Simulation summary

We ran DFT-r2SCAN on MgRu2Ta (P4/mmm) and found that its density of states within about 0.2 eV of the Fermi energy is 0.520 states/eV per atom and its mean carrier speed at the Fermi energy is 4.902 10⁵ m/s.
We ran DFT-PBEsol on Ga2IrSc (Cmcm) (uniaxial strain ∥ [010]: -1.5%) and found that its density of states within about 0.2 eV of the Fermi energy is 0.576 states/eV per atom, its energy relative to the unstrained structure is 1.669 meV atom⁻¹ and its uniaxial stress (+ tensile, − compressive) is -2.138 GPa.
When Hf3TiN4 (Cmmm) is calculated with HISS, the density of states within about 0.2 eV of the Fermi energy is 0.260 states/eV per atom.
We ran r²SCAN+SOC on InMgN2V4 (P-6m2) and found that its density of states within about 0.2 eV of the Fermi energy is 0.717 states/eV per atom.